Computed values

PZT 50/50 (No. 99), biaxial ε∥ = -2%, (001) plane by AM05 → mean electron effective mass 0.83 m_e
GeBi2S2Te2, sheet by DFT (PBE) → electron affinity 4.78 eV
Ga4P2AsSb (Amm2) by r2SCAN+D4 → computed smallest direct gap 0.431 eV
CrNbO4 (I-4m2), +2% biaxial strain in the (001) plane by r2SCAN meta-GGA → net magnetic moment 0.50 μB/atom